DFT results

1. junction between Cd0.8125Zn0.1875Se and Cd0.5Zn0.5Se on a (001) Zn0.125Cd0.875Se substrate: HSE06 + spin-orbit coupling conduction band offset ΔE_c (positive if lower in the first layer) 0.200 eV, valence band offset ΔE_v (positive if lower in the second layer) -0.0873 eV, calculated band gap of the first layer 1.48 eV, calculated band gap of the second layer 1.59 eV
2. P63/mmc MoSe2(0001) on P63mc CdBr2(0001) [4H polytype]: r²SCAN+rVV10 work of separation W_sep 0.223 J m-2, shortest interfacial contact distance 3.62 Å, interfacial dipole 0.0553 eV
3. beryllium silicon nitride (010)/magnesium antimonate (101): r²SCAN+rVV10 with HSE06 band edges valence band offset ΔE_v (positive if lower in the substrate) 0.524 eV, conduction band offset ΔE_c (positive if lower in the substrate) 3.75 eV
4. lead in aluminum at 600 K: r²SCAN GB segregation free energy -0.942 eV, GB segregation energy at the energetically preferred site -1.32 eV, misfit volume ΔV 16.9 Å3
5. C2/c BiO2(100) on P63/mmc MoSe2(0001): r²SCAN+rVV10 work of separation W_sep 0.263 J m-2, shortest interfacial contact distance 3.42 Å, interfacial dipole -0.0153 eV
6. Ga2AsSb(110) contacted by zirconium: r²SCAN interfacial energy -1.48 J m-2
7. I41/amd Sn(110) on Pm-3m VRh3(110): r²SCAN+rVV10 work of separation W_sep 4.24 J m-2, shortest interfacial contact distance 2.61 Å, contact potential V_c 0.348 eV
8. aluminum tantalate (010) grown on arsenic pentoxide (110): r²SCAN+rVV10 shortest interfacial contact distance 1.76 Å
9. lithium peroxide (11-20) grown on gallium phosphide (110): r²SCAN+rVV10 work of separation W_sep 0.754 J m-2, shortest interfacial contact distance 1.99 Å, interfacial dipole -1.00 eV
10. boron phosphide (001) contacted by magnesium: r²SCAN interfacial energy 0.481 J m-2
11. TiRe(100) grown on yttrium indium oxide (10-10): r²SCAN+rVV10 shortest interfacial contact distance 2.06 Å, interfacial dipole 1.78 eV
12. praseodymium nitride (100) grown on iron diarsenide (101): r²SCAN+rVV10 work of separation W_sep 1.37 J m-2, shortest interfacial contact distance 1.82 Å, interfacial dipole -1.90 eV
13. amorphous Ta0.7Sc0.3O1.6N0.4 on 4H-SiC: r²SCAN with hybrid band edges (remark: a learned potential made the glass) hole barrier height 1.39 eV
14. Fm-3m TiN(100) on P63/mmc BaAgSb(10-10): r²SCAN+rVV10 with HSE06 band edges (remark: this method failed a lab check: a barrier's change between two metals on one substrate) electron injection barrier 0.158 eV, hole injection barrier 0.197 eV
15. copper(110) grown on bismuth selenide (0001): r²SCAN+rVV10 (remark: this method failed a lab check: work of separation) work of separation W_sep 1.14 J m-2
16. sodium bromide (110) grown on rhombohedral alumina(0001): r²SCAN+rVV10 work of separation W_sep 1.02 J m-2, shortest interfacial contact distance 2.30 Å, interfacial dipole 0.326 eV
17. CdZnTe2(100) [zincblende (110)] grown on silicon(110): r²SCAN+rVV10 work of separation W_sep 1.32 J m-2, shortest interfacial contact distance 2.32 Å, interfacial dipole -0.629 eV
18. Au(111) on BaO-ended BaSnO3(001) (cubic perovskite structure): r²SCAN+rVV10 with HSE06 band edges electron injection barrier 1.06 eV
19. iron platinum (001) grown on beryllium sulfide (110): r²SCAN+rVV10 (remark: this method failed a lab check: work of separation) work of separation W_sep 1.48 J m-2
20. P63/mmc Ti3SiC2(0001) on P21/c LaTaO4(001): r²SCAN+rVV10 shortest interfacial contact distance 1.91 Å, interfacial dipole 1.86 eV
21. molybdenum disilicide (001) grown on copper germanium sulfide (010): r²SCAN+rVV10 (remark: this method failed a lab check: work of separation) work of separation W_sep 1.40 J m-2
22. dinickel silicide (001) grown on Sr2GeSe4(010): r²SCAN+rVV10 shortest interfacial contact distance 2.31 Å, interfacial dipole 1.73 eV
23. niobium ditelluride (20-1) grown on potassium selenide (111): r²SCAN+rVV10 (remark: this method failed a lab check: work of separation) work of separation W_sep 0.292 J m-2
24. Fd-3m SrPd2(100) on I4/mcm Ta2B(001): r²SCAN+rVV10 work of separation W_sep 3.33 J m-2, shortest interfacial contact distance 2.55 Å, contact potential V_c -1.18 eV
25. calcium fluoride (111)/yttrium disilicate (110): r²SCAN+rVV10 with HSE06 band edges valence band offset ΔE_v (positive if lower in the substrate) -2.23 eV, conduction band offset ΔE_c (positive if lower in the substrate) 0.649 eV
26. R-3m Bi2Se3(0001) on Pnma K2SO4(100): r²SCAN+rVV10 with HSE06 band edges valence band offset ΔE_v (positive if lower in the substrate) 0.544 eV, conduction band offset ΔE_c (positive if lower in the substrate) -6.82 eV
27. palladium(100) on cubic lead titanate (100): r²SCAN+rVV10 with HSE06 band edges (remark: this method failed a lab check: a barrier's change between two metals on one substrate) electron injection barrier 0.753 eV, hole injection barrier 1.95 eV
28. Cs2P3(111) grown on germanium(111): r²SCAN+rVV10 work of separation W_sep 0.570 J m-2, shortest interfacial contact distance 2.50 Å, interfacial dipole -2.71 eV
29. SiGe(110) contacted by chromium: r²SCAN interfacial energy 1.17 J m-2
30. junction between Ga0.6875In0.3125As and Al0.125Ga0.875As0.8125Sb0.1875 on a (001) GaAs substrate: HSE06 + spin-orbit coupling conduction band offset ΔE_c (positive if lower in the first layer) 0.420 eV, valence band offset ΔE_v (positive if lower in the second layer) -0.0972 eV, calculated band gap of the first layer 0.878 eV, calculated band gap of the second layer 1.20 eV
31. tetragonal lead titanate (100) grown on cubic carbon(100): r²SCAN+rVV10 shortest interfacial contact distance 1.41 Å
32. PtSe2 on MoS2: r²SCAN+rVV10 with HSE06 band edges (remark: this method failed a lab check: barrier for holes) valence band offset ΔE_v (positive if lower in the top layer) -0.359 eV